DFT results

Within r2SCAN+rVV10, SrYCuTe2Se (Cmcm) (evaluated at temperature T = 300 K) is found to have a median MFP of heat-carrying phonons of 22 nm, a median group velocity of heat-carrying phonons of 1.9 km s⁻¹ and a median τ of heat-carrying phonons of 10 ps.
Mg6NiMnO8 (P4/mmm) (at 600 K) was studied in r2SCAN+U, where its median MFP of heat-carrying phonons equals 64 nm, its median group velocity of heat-carrying phonons equals 5.1 km s⁻¹ and its median τ of heat-carrying phonons equals 14 ps.